Computed values

zincblende GaP, H–vacancy complex (H_i–v_Ga), charge -1, spin 1/2, about Cs symmetry, nucleus: P with 4 Ga at 2.36 to 2.38 Å, 3.82 Å from the atom with the most spin, mean of 2 alike
functional: DD-PBE0 on HSE06 geometries
remark: the isotropic part lacks core polarization
isotropic ³¹P hyperfine coupling a: 35.8 MHz
axial ³¹P hyperfine coupling b (A∥ = a + 2b): 17.9 MHz

hafnon (HfSiO4), P–P complex (P_Si–P_Si), charge +1, spin 1/2, about C1 symmetry, nucleus: P with 4 O at 1.54 Å, part of the defect, 3.47 Å from the atom with the most spin
functional: PBEsol on HSE06 geometries
remark: this charge is never the stable one; the isotropic part lacks core polarization; in a test radical the isotropic part was over 25% off the all-electron value
isotropic ³¹P hyperfine coupling a: -1.18 MHz
axial ³¹P hyperfine coupling b (A∥ = a + 2b): 0.79 MHz

wurtzite GaN, P–Mn complex (P_N–Mn_Ga), charge 0, spin 2, about C3v symmetry, nucleus: P with 1 Mn at 2.24 Å and 3 Ga at 2.24 Å, part of the defect, 2.24 Å from the atom with the most spin
functional: r2SCAN on HSE06 geometries
remark: the isotropic part lacks core polarization
isotropic ³¹P hyperfine coupling a: -53.3 MHz
axial ³¹P hyperfine coupling b (A∥ = a + 2b): -14.2 MHz

zinc-blende InP in F-43m, O on P's site next to interstitial H, charge +1, spin 1/2, about C3v symmetry, nucleus: P with 4 In at 2.55 to 2.59 Å, 4.11 Å from the atom with the most spin, mean of 6 alike
functional: r2SCAN on HSE06 geometries
remark: this charge is never the stable one; the isotropic part lacks core polarization
isotropic ³¹P hyperfine coupling a: 3.63 MHz
axial ³¹P hyperfine coupling b (A∥ = a + 2b): 3.03 MHz

4H-SiC, P–B complex (P_Si–B_C), 4H polytype, charge +1, spin 1/2, on the quasi-cubic site of C and the quasi-cubic site of Si, about C1 symmetry, nucleus: P with 3 C at 1.82 Å and 1 B at 1.87 Å, part of the defect, 1.87 Å from the atom with the most spin
functional: PBEsol on HSE06 geometries
remark: the isotropic part lacks core polarization; in a test radical the isotropic part was over 25% off the all-electron value
isotropic ³¹P hyperfine coupling a: -26.8 MHz
axial ³¹P hyperfine coupling b (A∥ = a + 2b): -0.95 MHz